Computed values

r²SCAN run on amorphous In-Zn oxide (In:Zn = 5:1), nearest metal to an H on metal at interstitial H (charge -1) (remark: such values missed their lab check; a learned potential made the glass; some sites include a lasting rearrangement of the glass; most sites probably have a lower form) finished: arithmetic mean of the unsigned ⁶⁷Zn quadrupole couplings C_Q (eQV_zz/h) at 5 such zinc sites = 16.2 MHz, minimum magnitude of the ⁶⁷Zn quadrupolar coupling constant C_Q over 5 sites where that atom is Zn = 12.0 MHz, highest absolute value of C_Q(⁶⁷Zn) across 5 Zn-occupied sites = 19.7 MHz, ⁶⁷Zn C_Q magnitude std. dev. (1σ, 5 Zn sites) = 3.3 MHz